According to r2SCAN+rVV10, a zero-bias (short-circuit) capacitor with Ni(001) contacts on both faces of a P42/nmc ZrO2(100) layer (8 cation planes thick, clamped to the polar phase's lattice, pseudocubic indices, fourfold axis in the plane along the polar phase's long axis, fcc Ni strained to fit the film, abrupt single-domain model, at the narrower of its two interfaces) (remark: not checked against measurements) has an interfacial separation (outermost film cations to first electrode plane) of 2.58 Å, a buckling of the interfacial electrode plane of 0.25 Å, a total Bader charge in the interface-side half of the electrode slab of 1.00 e/nm², a mean magnetic moment in the electrode's first plane of 0.73 μB, an average net Bader charge of the outermost O in the film of -1.25 e and a signed distance from the film's outermost cation plane to its outermost oxygen atom (outward positive) of 1.08 Å.
At the HSE06 level, Ni on W's site beside an adatom of H in free-standing monolayer 2H-WSe2 (remark: the spin is unsure; may be a broken-symmetry spin state; such sites, shapes and spins missed their lab check) shows a total spin magnetization for charge state +1 of 0.0 μ_B.
According to r2SCAN+rVV10, SnCl4 precursor or reactant on an unpassivated monoclinic ZrO2(-111) surface (coverage 0.75 per nm², intact) has a shortest Cl-Zr bond length between adsorbate and surface of 2.79 Å, a shortest Sn-O bond length between adsorbate and surface of 1.95 Å and a maximum adsorption-induced Sn–Cl bond length change of 0.267 Å.
At the r2SCAN ΔSCF level, an O atom (neighbours Ga at 1.94 Å (which has 5 O), In at 2.20 Å (6 O), In at 2.22 Å (5 O), In at 2.46 Å (5 O); 1.55 Å from the defect) at an O vacancy (charge 0; the missing O was bonded to 2 In and 1 Ga; nearest metals Ga at 1.6 Å, In at 1.7 Å, In at 2.7 Å, In at 2.9 Å and Ga at 3.4 Å) in a-InGaO (In:Ga = 1:2) (remark: not checked against measurements; a learned potential made the glass) shows an O 1s XPS binding energy shift vs. the mean over O atoms in the defect-free film of -0.47 eV.
At the r2SCAN level, Ar at the (10-11)[1-210] symmetric tilt grain boundary in hcp Ru (one solute atom per 0.66 nm²) (remark: not checked against measurements) shows a surface segregation energy from a substitutional site in bulk Ru, solute left at its as-cleaved site (negative if bound) of -7.65 eV.
According to r2SCAN+rVV10, a single Cr adatom on 4H-SiC(0001), with one H on each top Si atom (remark: this method missed its lab check on metal adatoms) has an adsorption energy relative to the free atom (negative = bound) of -0.383 eV.
At the HSE06 on r2SCAN geometries level, a Ga atom (bonded to 5 O; to 6 O without the defect; 2.43 Å from the defect) at an O vacancy with two H 2.7 and 4.2 Å away (charge +2; as one H on metal and a hydroxyl; the missing O was bonded to 3 Ga; the metals nearest to the vacant site are Ga at 2.0 Å, Ga at 2.1 Å, Ga at 2.4 Å, Ga at 2.8 Å and Ga at 3.4 Å) in a-GaZnO (Ga:Zn = 5:1) (remark: such values missed their lab check; a learned potential made the glass) shows a NQCC C_Q for Ga-71 of 10.0 MHz.
At the harmonic transition-state theory on RPBE//rev-vdW-DF2 level, Ni(CH2CHCH2)2* decomposition to Ni(CH2CHCH2)* + CH2CHCH2* on an Ni-terminated δ-Ni2Si(100) slab with axes labelled so that b < a < c shows a 200 °C forward rate constant, log10(k/s⁻¹) of 9.8, a 300 °C forward rate constant, log10(k/s⁻¹) of 10.4 and a 400 °C forward rate constant, log10(k/s⁻¹) of 10.8.
According to r2SCAN, Fe at the coincidence boundary between Mo (001) and TiN (001) (substituting for Mo 3.1 Å from the interface plane, one solute atom per 0.79 nm², matched at 8:9 surface cells, rotated by 45°, TiN strained by -0.7% and -0.7%) (remark: not checked against measurements; an idealized interface, with no sites tried inside the TiN) has a dopant or impurity segregation energy, bulk Mo substitutional site as zero (negative if trapped) of -0.40 eV.
According to HSE06, complex of one oxygen vacancy and 2 fluorine atoms near the m-HfO2(001)/a-SiO2 interface (0.6 Å into the amorphous SiO2 from interface 1) (remark: one site in one model; not checked against measurements) has an E_bind(2 F) referenced to free atoms, positive for binding, q = +2 for both initial and final states of 4.68 eV, an E_bind(2 F) referenced to free atoms, positive for binding, q = +1 for both initial and final states of 8.35 eV, an E_bind(2 F) referenced to free atoms, positive for binding, q = 0 for both initial and final states of 10.89 eV, an E_bind(2 F) referenced to free atoms, positive for binding, q = -1 for both initial and final states of 10.78 eV, an E_bind(2 F) referenced to free atoms, positive for binding, q = -2 for both initial and final states of 11.77 eV and a binding energy (positive if bound) relative to 2 free F atoms (Fermi level at the VBM of monoclinic HfO2) of 4.68 eV.
According to r2SCAN+rVV10, a wurtzite-phase GaN(0001) capacitor with NiO2-terminated LaNiO3(001) top and bottom electrodes shorted together (8 cation planes thick, cubic perovskite LaNiO3 strained to fit the film, single domain) (remark: this method missed its lab check; an electrode reconstructed; an interface reacted; sensitive to spin; includes any change in the interface's bonding) has a ferroelectric modulation of the electron barrier height (polarisation away from minus towards the electrode) of 0.07 eV and an effective screening length of 0.002 Å.
At the ωB97M-V/SMD//B3LYP-D4 level, the second transition state in the aqueous cleavage of the In-N bond of InF2(H2O)-NHIn(OH)2(H2O) (a cluster model of InN) by H2O2 (keeping its O-O bond) (3 further explicit waters, etchant at 1 mol/L, a path on which the metal first binds the new group; at this point: In-N breaks and 2 H transfers) shows a Wiberg bond order between the central In and the leaving N of 0.11, an intrinsic atomic orbital partial charge on the central indium atom of 1.62 e and an intrinsic atomic orbital (IAO) charge of the departing nitrogen of -1.02 e.
At the HSE06 on r2SCAN+rVV10 geometries level, the 180° domain wall on (010) in polar orthorhombic (Pca21) Hf0.5Zr0.5O2 (with the tetragonal pattern reversed and the polar layers in register, which is locally Pbca, cations ordered in planes that alternate along c, at +1% biaxial strain across the polar axis) (remark: not checked against measurements) shows a domain wall energy density of 12 mJ/m².
According to r2SCAN ΔSCF on HSE06+D3(BJ) geometries, an S atom (bonded to 3 Mo at 2.36 to 2.37 Å; 0.7 Å from the defect's centre; 1.7 Å into the monolayer MoS2 from the interface) at an S vacancy (charge -1; spin moment 1 μB; 1.5 Å into the monolayer MoS2 from the interface) in a stack of single-layer MoS2 with an amorphous SiO2 overlayer (remark: atoms' shifts narrowly missed their lab check; one small model of the interface; the mean of any spin-split line; includes a wider rearrangement of the stack; atoms move off their sites) has a S 2p binding-energy shift relative to the defect-free monolayer MoS2 mean line of -0.40 eV.
According to LAK with a full core hole on r2SCAN geometries, an O atom (of a hydroxyl; neighbours Zn at 2.12 Å (which has 5 O), In at 2.18 Å (5 O), In at 2.34 Å (6 O); H at 0.987 Å; 0.99 Å from the defect) at interstitial H (charge +1; as a hydroxyl; nearest metals In at 2.5 Å, Zn at 2.5 Å, In at 2.6 Å, In at 2.8 Å and In at 3.0 Å) in amorphous In-Ga-Zn-O (In:Ga:Zn = 4:1:1) (remark: such values missed their lab check; a learned potential made the glass) has an O K-edge absorption onset shift relative to the same atom without the defect of 2.25 eV and a change in oxygen K-edge X-ray absorption centroid energy from that of the same atom without the defect of 0.67 eV.
At the PBE0-D3(BJ)/SMD//B3LYP-D4 level, NH3-promoted cleavage of the Si-O bond of Si(OH)3-OPO(OH)2 by water in aqueous solution (cluster model of phosphosilicate glass) (3 further explicit waters, etchant at 1 mol/L, associative path) (remark: this method missed its lab check; the change with temperature is unreliable) shows a log₁₀(k_TST/s⁻¹) per bond (80 °C, [etchant] = 1 M) of 5.1.
According to B3LYP-D4/C-PCM, the first transition state in the aqueous cleavage of the P-O bond of PH(O)(OCH2CH3)-OCH2CH3 by acid hydrolysis with H3O⁺ (3 further explicit waters, etchant at 1 mol/L, associative path; at this point: P-O forms and 2 H transfers) has a P–O_LG distance (LG: leaving group) of 1.586 Å, an imaginary-mode frequency ν_i (magnitude) of 103 cm-1, an interatomic distance r(P-O) for the developing bond of 2.093 Å and an angle of the bond being formed to the leaving-group bond of 81 deg.
According to RPBE on rescaled rev-vdW-DF2 geometries, Zn_Ti in Ti5Si3(0001) (Si/Ti-terminated, site depth 0.2 Å) (remark: the same calculation in rev-vdW-DF2 missed its lab check on pure metals) has a substitution energy E_sub (Zn on the Ti site, elemental solid reference states) of 0.47 eV and an energy of the impurity at this site relative to the same kind of site 5.1 Å deep (negative means more stable here) of -1.24 eV.
According to HSE06 ΔSCF on r2SCAN+rVV10 geometries, a surface O atom (bonded to H and 2 Al, and to In of the adsorbate; donating 2 H bonds to O; 0.2 Å above the adsorbate-free surface's top heavy atom) beside intact adsorbed In(acac)3 on hydroxylated α-Al2O3(0001) surface with 15.3 bridging OH groups per nm² (coverage 0.73 per nm²) (remark: its lab check passed, but had no case like this) has a BE(O 1s) relative to E_vac of the surface prior to adsorption (single-line experimental calibration) of 536.06 eV and an O 1s binding energy shift relative to the substrate peak of 1.91 eV.
At the r2SCAN with HSE06 band edges level, a Ca-on-Bi substitution (Ca_Bi) in Aurivillius-phase Ta2Bi2SrO9 (space group Cmc2_1) (remark: the host's gap is unsure; the carriers probably lie mostly on the host's atoms; this method missed its lab check) shows a trap level E_t − E_v (+/-) of 0.87 eV and a trap depth E_c − E_t (+/-) of 2.90 eV.
According to PBEsol, one Mn adatom on strained Pt(111) (ε_xx = ε_yy = +3%) (remark: the same calculation in r2SCAN+rVV10 missed its lab check on metal adatoms) has an adsorption energy relative to the free atom (negative = bound) of -4.501 eV.
According to PBEsol, the band of the bend of GeH bonded to three Ge (2 modes per cell) at the reacting site after the step SiH4(g) → SiH3* + H* (at the two atoms of one dimer (bare Ge and bare Ge)) on otherwise Cl-terminated Ge(001)-2×1 (2.6 nm² cell) (remark: the product may have lower forms) has an intensity-weighted centroid of the harmonic frequencies of 518 cm-1.
At the ωB97M-V/SMD//B3LYP-D4 level, the aqueous cleavage of the Ge-Si bond of Ge(OH)-Si at a corner of a ten-atom cage cut from silicon and capped with H, as on a (111) face, with Si elsewhere (a cluster model of SiGe) by HF (3 further explicit waters, etchant at 1 mol/L, an alternative to the lowest path found, direct path with no adduct) (remark: this method missed its lab check; rough, as a constrained structure stands in for a saddle; ωB97M-V's barriers for Ge and SiGe are far above those from measured etch rates) shows a Δ‡G at 25 °C (greatest increase from the reactants or any preceding local minimum) of 153.2 kJ mol⁻¹.
At the ωB97X-D3(BJ) level, the post-reaction complex of the ligand exchange WH3Br2 + AlH3 → WH4Br + AlH2Br in the gas phase (doublet) shows a H-Al MBO (additional reactant–reactant bond) of 0.40, an overall charge on the first reactant's atoms by Hirshfeld (stockholder) partitioning of -0.14 e and a spin density summed over the first reactant's atoms of 0.96.